linear response in r²SCAN run on tetragonal La4Sb3 (#139) finished: electron-phonon coupling λ in r2SCAN = 1.02
r2SCAN meta-GGA run on monoclinic Ag4Mn3PdO6 (#12) finished: density = 7.47 g/cm³, energy above competing phases = 81 meV/atom, cohesive energy = 4.25 eV/atom, states at Fermi level = 0.32 per eV per atom
r2SCAN meta-GGA run on tetragonal ReOsAl (#107) finished: shear modulus = 151 GPa, Young's modulus = 383 GPa
r2SCAN meta-GGA run on hexagonal Ba2C12HF (#187) finished: resistivity at 300 K of a square wire 8 nm wide in r2SCAN, with any correction for spin-orbit coupling = 13.8 μΩ cm, Drude lifetime of the electrons at 300 K in r2SCAN, with any correction for spin-orbit coupling = 24.9 fs, phonon-limited resistivity at 77 K by Ziman's formula in r2SCAN, with any correction for spin-orbit coupling = 1.42 μΩ cm, plasma energy in r2SCAN, with any correction for spin-orbit coupling = 4.45 eV, rise of the phonon-limited resistivity with temperature at 300 K in r2SCAN, with any correction for spin-orbit coupling = 0.569 % per K, ratio of the highest to the lowest resistivity by direction = 155.37
r2SCAN meta-GGA run on tetragonal Mn2B (#140) finished: formation energy = -0.27 eV/atom [experiment: formation enthalpy -91.6 kJ/mol (tetragonal, 298 K)]
r²SCAN+rVV10 run on orthorhombic HfSn2Se4 (#55) finished: shear modulus = 12 GPa, Young's modulus = 30 GPa
r2SCAN meta-GGA run on Sr3W2O7 (I4/mmm), (110) surface finished: surface energy = 1.15 J/m2
r2SCAN meta-GGA run on orthorhombic LuBiTe3(110) slab (#70) finished: surface energy = 0.24 J/m2